Simulation summary

[r2SCAN+rVV10] (0001) surface of ruthenium carrying 8.9 O per nm² on the terrace, etch step *RuO2 + *O → RuO3(g) (the Ru is an adatom, and takes O from the terrace), A = 1.01 nm² per surface cell: zero-point energy correction to the barrier height = -0.04 eV, zero-point correction to the reaction energy to the separated products = -0.06 eV
[ωB97M-V/C-PCM//B3LYP-D4 with no outer waters and a literature proton hydration energy] aqueous dissociation ([Ce(NO₃)(H₂O)₈]^2+ = [Ce(NO₃)(OH)(H₂O)₆]^+ + H₂O + H^+), ligand, in any protonation state: nitrate (remark: the same calculation in ωB97M-V/SMD missed its lab check): pKa value at 25 °C = -2.0
[HSE06 ΔSCF] Al₂O₃/Al₀.₂₅Ga₀.₇₅N(0001) stack, O atom (bonded to 3 Al at 1.76 to 1.86 Å; 3.2 Å from the defect's centre; 5.2 Å into the amorphous Al2O3 from the interface at the Ga face (0001) of Al0.25Ga0.75N) at an O vacancy (charge +2; 3.9 Å into the amorphous Al2O3 from the interface at the N face (000-1) of Al0.25Ga0.75N) in a stack (remark: atoms' shifts narrowly missed their lab check; one small model of the interface; the glass has partly ordered; includes a wider rearrangement of the stack; atoms move off their sites): O 1s CLS vs. mean BE inside defect-free a-Al₂O₃ = 1.18 eV
[ωB97M-V//ωB97X-D3(BJ)] protonolysis reaction RhCl(CO)₂ + (CH₃)₃CNH₂ → Rh((CH₃)₃CNH)(CO)₂ + HCl in the gas phase (remark: this method missed its lab check on transition metals' reaction enthalpies): enthalpy change from reactants to products at 298 K = 75.1 kJ mol⁻¹, Gibbs free energy of reaction at 100 °C and 1 bar = 87.0 kJ mol⁻¹, Gibbs free energy of reaction at 200 °C and 1 bar = 90.9 kJ mol⁻¹, Gibbs free energy of reaction at 300 °C and 1 bar = 94.7 kJ mol⁻¹, Gibbs free energy of reaction at 400 °C and 1 bar = 98.5 kJ mol⁻¹
[harmonic transition-state theory on optB88-vdW//rev-vdW-DF2] elementary step IrH(PF₃)₂* → Ir(PF₃)₂* + H* at the Al/Ir-terminated (110) surface of IrAl (remark: the same calculation in rev-vdW-DF2 missed its lab check on barriers): log10(kf/s⁻¹) at 200 °C = 12.7, log10(kf/s⁻¹) at 300 °C = 12.7, log10(kf/s⁻¹) at 400 °C = 12.8, log10 kb (s⁻¹ per site, unit coverages) at 300 °C = 9.1
[LC-ωPBE-D3(BJ)/SMD//B3LYP-D4] aqueous oxidation of the Ge-Si bond of GeH2(SiH3)-SiH3 (a cluster model of SiGe) by peracetic acid with HF, concerted oxidation pathway, 3 extra explicit waters, 1 mol L⁻¹ pre-associated etchant (remark: this method missed its lab check; ωB97M-V's barriers for Ge and SiGe are far above those from measured etch rates): activation free energy at 25 °C (largest rise from the reactants or any earlier minimum) = 128.9 kJ mol⁻¹, base-10 logarithm of the per-bond Eyring rate in s⁻¹ at 25 °C and a pre-associated etchant concentration of 1 mol L⁻¹ = -9.8
[r²SCAN] InGaZnO₄ (amorphous, low density, 5.53 g/cm³), O atom (bonded to 2 Ga and 1 Zn; to 1 In, 1 Ga and 1 Zn without the defect; 2.17 Å from the defect) at an O vacancy (charge +2; the missing O was bonded to 1 Ga and 2 Zn; nearest metals Zn at 2.2 Å, Ga at 2.3 Å, Zn at 2.5 Å, Zn at 3.1 Å and Ga at 3.7 Å) (remark: not checked against measurements; a learned potential made the glass; without the cell's charged background, about 0.2 eV higher per unit of positive charge; with the core hole its sign may differ): O 1s binding energy shift in the initial-state approximation, relative to the O mean in the pristine film = 0.61 eV, O 1s binding energy shift without final-state effects, relative to the same atom in the absence of the defect = 1.08 eV
[transition-state theory on HSE06-D3(BJ)//r2SCAN+rVV10] amorphous SiO2 with 4.1 OH per nm², HfCl4 adsorbed on a full inhibitor layer of (3-aminopropyl)triethoxysilane (bound by APTES + H* → SiC7H18NO2* + C2H6O; 1.4 per nm²), less one molecule per cell,, 1.45 nm² cell (remark: not checked against measurements; one patch of a glass that a learned potential made; the slab has a lower form; with estimated vibrations): Arrhenius E_des for intact molecular desorption at 250 °C = 1.77 eV, log10[k_des,mol (s⁻¹)] at 150 °C = -4.1, log10[k_des,mol (s⁻¹)] at 250 °C = -0.1, log10[k_des,mol (s⁻¹)] at 350 °C = 2.6
[scalar-relativistic r2SCAN] free pair of neutral chlorine and potassium atoms, lowest state identified, spin-unrestricted SCF: S² expectation value at an internuclear distance of 0.45 Å = 2.00, S² expectation value at an internuclear distance of 0.5 Å = 2.00, S² expectation value at an internuclear distance of 0.6 Å = 2.01, S² expectation value at an internuclear distance of 0.7 Å = 6.01, S² expectation value at an internuclear distance of 0.8 Å = 2.01, S² expectation value at an internuclear distance of 0.9 Å = 2.00
[r2SCAN+rVV10//rev-vdW-DF2] reaction TiCl4(g) + Si2Cl6(g) + 5 H2(g) → TiSi2(s) + 10 HCl(g) (remark: this method missed its lab check, putting depositions too far uphill): E_elec(products) − E_elec(reactants) = 7.93 eV, free energy change of the reaction at 200 °C, 1 bar of each gas = 5.79 eV, free energy change of the reaction at 300 °C, 1 bar of each gas = 5.35 eV, free energy change of the reaction at 400 °C, 1 bar of each gas = 4.91 eV
[HSE06 (relaxed in HSE06)] H_i defect in amorphous In-Zn oxide, cation ratio In:Zn = 5:1 (remark: a learned potential made the glass; not checked against measurements; the RPA puts such levels lower in energy): site-to-site spread (1σ) in the (+1/-1) defect level with only the hydride included in charge state -1 = 0.20 eV
[HSE06 on r2SCAN geometries] non-crystalline In–Ga–Zn oxide with [In]:[Ga]:[Zn] = 2:2:1, Ga atom (bonded to 5 O at 1.84 to 2.08 Å), quenched structure 4, no defects (remark: such values missed their lab check; a learned potential made the glass): C_Q(⁷¹Ga) = -13.4 MHz
[RPBE] F interstitial at the (101) twin boundary in MnP-type NiSi, A = 1.01 nm² per solute (remark: not checked against measurements): segregation energy of the most favorable segregation site, with respect to an interstitial site in bulk NiSi (negative for binding) = -1.81 eV
[r2SCAN+rVV10] ZrO₂ (polar orthorhombic, Pca2_1) co-doped with La on 12.5% and Si on 6.25% of cation sites, with charge-compensating vacancies on 3.12% of the O sublattice, zero stress, single Zr₂₆La₄Si₂O₆₂ SQS, homogeneous polarization switching via the tetragonal phase (remark: not checked against measurements; the polar phase is strongly distorted; the tetragonal structure is distorted; the reversed state isn't stable): barrier to reach the tetragonal phase = 6.5 meV per formula unit
[HISS] bixbyite In2O3 [Ia-3], vacancy of O next to interstitial H, net spin 1 μB at charge +2 and 0 μB at charge +1, in a metastable form at charge +2 (remark: one charge is never the lowest (negative U); the pair isn't bound at some charges; this method missed its lab check): ε(2+/+) − Ev = 2.03 eV, Ec − ε(2+/+) = 1.51 eV
[HSE] cubic diamond (carbon), fluorine substitutional, charge 0, spin 3/2, about C3v symmetry, nucleus: C with 3 C at 1.47 to 1.48 Å, with the most spin, mean of 3 alike (remark: a state with opposed spins is lower; not HSE06's ground state): A_iso(¹³C) = 54.0 MHz, anisotropic ¹³C HFC A_aniso (A∥ = A_iso + 2A_aniso) = 27.8 MHz, N↑ − N↓ in the atom's Voronoi cell = 0.704 electrons, Ns↑ − Ns↓ in the atom's PAW sphere = 0.038 electrons, p-projected spin magnetization within the atom's PAW sphere = 0.451 electrons
[PBE0-D3(BJ)//ωB97X-D3(BJ)] the gas-phase dissociative electron attachment e⁻ + TeMe(CF3) → TeMe⁻ + CF3 (remark: not checked against measurements): minimum energy thermochemically required for the reaction at 0 K = 0.54 eV
[r2SCAN-D4//ωB97X-D3(BJ)] pre-reactive complex for the oxidative addition reaction Ru(CH₂CHCH₂)₂ + SiH₂Cl₂ → RuH(CH₂CHCH₂)₂(SiHCl₂) in the gas phase, calculated as a singlet (remark: not checked against measurements): enthalpy minus the summed enthalpies of the isolated reactants, all at 298 K = -112.9 kJ mol⁻¹
[PBEsol ΔSCF on r2SCAN+rVV10 geometries] Mo(110), with half a layer of O in threefold hollows (2×1), surface Mo atom (bonded to O and 10 Mo, and to Cl of the adsorbate; 1.1 Å below the adsorbate-free surface's top heavy atom; one of 2 alike) beside reacted Si(nPr)Cl3 (split into C3H7Cl2Si (on O) and Cl (on Mo)), coverage 0.89 per nm² (remark: its lab check passed, but had no case like this; other products may be lower): Fermi-referenced Mo 3d5/2 XPS binding energy calibrated to a single measured peak = 228.06 eV, Mo 3d5/2 BE shift from the substrate signal = 0.16 eV
[PBE0-D3(BJ) on r2SCAN+rVV10 geometries] amorphous GeS2, reaction Ge-S + H2O → Ge-OH + H-S of one molecule with one Ge-S bond, lowest found in a search over such bonds (remark: barely checked against measurements; a learned potential made the glass; probably about 0.2 eV too low, to judge by coupled cluster on molecules; the attacked bond doesn't fully break): transition-state energy relative to the gas-phase molecule and pristine glass = -0.19 eV
[r²SCAN] fcc Au Σ7 (321)[1̄11] symmetrical tilt boundary containing Pb, solute on the Au site 1.4 Å away from the interface plane, boundary area of 0.95 nm² per solute atom (remark: this method missed its lab check): dopant or impurity segregation energy, bulk Au substitutional site as zero (negative if trapped) = -0.63 eV
[r²SCAN] amorphous indium zinc oxide with an atomic In:Zn ratio of 1:2, O atom (neighbours Zn at 1.99 Å (which has 4 O), In at 2.14 Å (6 O), In at 2.17 Å (6 O), In at 2.17 Å (5 O)), quenched structure 1, no defects (remark: not checked against measurements; a learned potential made the glass): O 1s binding energy shift in the initial-state approximation, relative to the O mean in the pristine film = 0.19 eV
[rev-vdW-DF2] CH₂C(O)CHCO* + O* → CHC(O)CHCO* + OH* step on the (0001) surface of Co: C-H separation at the saddle point for the dissociating bond = 1.59 angstrom, H-O bond length in the transition state (forming bond) = 1.26 angstrom, transition-state imaginary-mode wavenumber with immobile slab atoms, sign dropped = 1618 cm⁻¹, net atomic Bader charges summed over the adsorbate in the transition state = -2.20 e, ZPE(TS) − ZPE(reactant state) = -0.17 eV
[ωB97M(2)//PBE0-D3(BJ)] gas-phase reaction Ga(guan)3 → Ga(guan)2 + guan, guan: N,N'-diisopropyl-2-dimethylamidoguanidinato (remark: not checked against measurements): bond strength as the dissociation enthalpy at T = 298 K = 336.4 kJ mol⁻¹